crystal & case & theory & remark & mean cation–anion bond length in cation layer 7 (numbered from the positively polarized face) [angstrom] & mean cation–anion bond length in cation layer 8 (numbered from the positively polarized face) [angstrom] \\
\hline
a free-standing (011) film of 8 cation layers cut from polar orthorhombic (Pca21) Hf0.5Zr0.5O2 & polar axis c, Hf and Zr in alternate planes, with 1 × (F⁻ added on the positive face and H⁺ added on the negative face) per 37 Å² cell & r2SCAN+rVV10 & not checked against measurements & 2.146 & 2.087 \\